Simulation summary

PBEsol on HSE06 geometries run on 4H-CSi, Si_C-As_Si, 4H polytype, charge 0, spin 1/2, on the hexagonal site of C and the quasi-cubic site of Si, about Cs symmetry, nucleus: Si with 4 C at 1.86 to 1.89 Å, 2.81 Å from the atom with the most spin, mean of 2 alike (remark: this charge is never the stable one) finished: spin-up minus spin-down electron count in the atom's Voronoi cell = 0.020 electrons
DD-PBE0 on HSE06 geometries run on β-N₄Si₃, Ti_Si-P_Si, charge -2, spin 1/2, about C1 symmetry, nucleus: Si with 4 N at 1.69 to 1.76 Å, 3.02 Å from the atom with the most spin finished: spin-up minus spin-down electron count in the atom's Voronoi cell = 0.018 electrons
HSE06 run on α-Al₂O₃, Hᵢ-Ca_Al, charge +2, spin 1, about C1 symmetry, nucleus: Al with 6 O at 1.80 to 2.12 Å, 5.85 Å from the atom with the most spin finished: spin-up minus spin-down electron count in the atom's Voronoi cell = -0.006 electrons, atomic s spin population ρs (PAW sphere) = -0.003 electrons, atomic p spin population ρp (PAW sphere) = -0.004 electrons, atomic d spin population ρd (PAW sphere) = -0.001 electrons
r²SCAN on HSE06 geometries run on hexagonal La2O3 (space group P-3m1), F on O's site next to a vacancy of O, charge -1, spin 1, on the O site with 6 La at a mean 2.73 Å and the O site with 4 La at a mean 2.39 Å, about Cs symmetry, nucleus: La with 6 O at 2.41 to 3.04 Å, with the most spin finished: spin-up minus spin-down electron count in the atom's Voronoi cell = 0.503 electrons
r²SCAN on HSE06 geometries run on anatase (O₂Ti), Co_Ti, charge +1, spin 1, about Cs symmetry, nucleus: Co with 6 O at 1.77 to 1.94 Å, part of the defect and with the most spin (remark: a lower, rearranged state exists) finished: spin-up minus spin-down electron count in the atom's Voronoi cell = 0.996 electrons
DD-PBE0 on HSE06 geometries run on alpha-quartz O₂Si (space group P3₂21, trigonal), Kᵢ-C_O, charge 0, spin 1/2, about C1 symmetry, nucleus: Si with 3 O at 1.60 to 1.64 Å and 1 C at 1.84 Å, 1.84 Å from the atom with the most spin finished: spin-up minus spin-down electron count in the atom's Voronoi cell = 0.011 electrons
r²SCAN on HSE06 geometries run on ferroelectric orthorhombic HfO₂, Hᵢ-Y_Hf, charge +1, spin 1/2, about C1 symmetry, nucleus: Hf with 7 O at 2.03 to 2.31 Å, 4.53 Å from the atom with the most spin (remark: the electron may be partly the host's own) finished: spin-up minus spin-down electron count in the atom's Voronoi cell = 0.001 electrons
r²SCAN on HSE06 geometries run on HfO₄Zr (space group Pc, monoclinic), Ag_Hf, polar orthorhombic phase, Hf and Zr in alternate (001) planes, charge +1, spin 1, about C1 symmetry, nucleus: Hf with 7 O at 2.03 to 2.24 Å, 2.24 Å from the atom with the most spin (remark: a lower, rearranged state exists) finished: spin-up minus spin-down electron count in the atom's Voronoi cell = -0.007 electrons
HSE06 run on cubic Y2O3 (space group Ia-3), Ca on Y's site next to N on O's site, charge +2, spin 1, on the Y site with 6 O at a mean 2.28 Å, about C1 symmetry, nucleus: Y with 6 O at 2.16 to 2.63 Å, 3.4 Å from the atom with the most spin finished: spin-up minus spin-down electron count in the atom's Voronoi cell = 0.006 electrons, atomic s spin population ρs (PAW sphere) = 0.001 electrons, atomic p spin population ρp (PAW sphere) = 0.005 electrons, atomic d spin population ρd (PAW sphere) = 0.003 electrons, f-electron spin density integrated over the atomic PAW sphere = 0.001 electrons
r²SCAN on HSE06 geometries run on zinc-blende GaP (space group F-43m), Cd on Ga's site next to Cd on Ga's site, charge -1, spin 1/2, about C2v symmetry, nucleus: P with 3 Ga at 2.33 to 2.35 Å and 1 Cd at 2.53 Å, 3.92 Å from the atom with the most spin, mean of 2 alike finished: spin-up minus spin-down electron count in the atom's Voronoi cell = 0.118 electrons
HSE06 run on ZB InP, Hᵢ-V_P, charge +1, spin 1/2, about Cs symmetry, nucleus: P with 4 In at 2.54 to 2.56 Å, 2.56 Å from the atom with the most spin, mean of 2 alike (remark: this charge is never the stable one) finished: spin-up minus spin-down electron count in the atom's Voronoi cell = 0.075 electrons, atomic s spin population ρs (PAW sphere) = 0.006 electrons, atomic p spin population ρp (PAW sphere) = 0.034 electrons, atomic d spin population ρd (PAW sphere) = 0.002 electrons
r²SCAN on HSE06 geometries run on monoclinic O₂Zr, Ta_Zr-C_O, charge 0, spin 1/2, on the O site with 4 Zr at a mean 2.21 Å, about C1 symmetry, nucleus: C with 1 Ta at 2.04 Å and 3 Zr at 2.25 to 2.35 Å, part of the defect and with the most spin (remark: this charge is never the stable one) finished: spin-up minus spin-down electron count in the atom's Voronoi cell = 0.679 electrons
PBEsol on HSE06 geometries run on cassiterite (O₂Sn), Co_Sn, charge 0, spin 1/2, about D2h symmetry, nucleus: Sn with 6 O at 2.06 to 2.07 Å, 5.74 Å from the atom with the most spin, mean of 8 alike finished: spin-up minus spin-down electron count in the atom's Voronoi cell = 0.000 electrons
DD-PBE0 on HSE06 geometries run on zinc-blende SiGe (space group F-43m), Co on Si's site, an ordered alloy, charge 0, spin 1/2, about C3v symmetry, nucleus: Ge with 3 Si at 2.39 to 2.41 Å and 1 Co at 2.40 Å, 2.4 Å from the atom with the most spin, mean of 3 alike (remark: may be spin-contaminated) finished: spin-up minus spin-down electron count in the atom's Voronoi cell = -0.070 electrons
PBEsol on HSE06 geometries run on N₂OSi₂ (space group Cmc2₁, orthorhombic), F_O-B_Si, charge -1, spin 1/2, about C1 symmetry, nucleus: F with 1 Si at 1.69 Å, part of the defect, 1.69 Å from the atom with the most spin (remark: this charge is never the stable one) finished: spin-up minus spin-down electron count in the atom's Voronoi cell = 0.118 electrons
HSE06 run on alpha-Ge, S_Ge-B_Ge, at the measured lattice, charge 0, spin 1/2, about Cs symmetry, nucleus: Ge with 4 Ge at 2.42 to 2.44 Å, 2.42 Å from the atom with the most spin finished: spin-up minus spin-down electron count in the atom's Voronoi cell = 0.051 electrons, atomic s spin population ρs (PAW sphere) = 0.001 electrons, atomic p spin population ρp (PAW sphere) = 0.013 electrons, atomic d spin population ρd (PAW sphere) = 0.005 electrons